{"formula": "monoclinic ScAuRbTe3", "sg": "P21/m", "xc": "r2SCAN+rVV10", "N(EF) [per eV per atom]": 0.29}
{"formula": "orthorhombic Mo3V2Ti3", "sg": "Immm", "xc": "r2SCAN", "λ at the reflectance dip [nm]": 390, "reflectivity at the dip wavelength [%]": 50}
{"formula": "BiCrGeO6", "sg": "P42nm", "xc": "r2SCAN+SOC", "orbital magnetic moment of chromium with spins along c [μ_B]": -0.029, "μ_orb of Cr (spins ∥ a) [μ_B]": -0.030}
{"formula": "tetragonal ZnIr4Rh5", "sg": "P4/mmm", "xc": "r2SCAN", "average Bader charge of Rh [e]": 0.00, "average Bader charge of Ir [e]": -0.10, "average Bader charge of Zn [e]": 0.38}
{"formula": "trigonal MnInB2F8", "sg": "P-3m1", "xc": "r2SCAN+U", "heat of formation [eV/atom]": -2.63}
{"formula": "La2YHfN4", "sg": "P2/m", "xc": "r2SCAN", "real dielectric function ε1(633 nm)": 5.2, "imaginary part of the dielectric constant at a wavelength of 633 nm": 1.9}
{"formula": "C2H2Cl2Cu2N3", "sg": "Pnna", "xc": "r2SCAN+rVV10", "H 1s electron count per atom (filled states)": 0.7, "occupied H 1s band centre relative to the VBM [eV]": -8.01, "Cl 3p electron count per atom (filled states)": 5.6, "occupied Cl 3p band centre relative to the VBM [eV]": -3.64}
{"formula": "Y3IrPt2Sn3", "sg": "P-62m", "xc": "r2SCAN", "ε2^inter(3 eV)": 17, "ε2^inter(5 eV)": 9.3}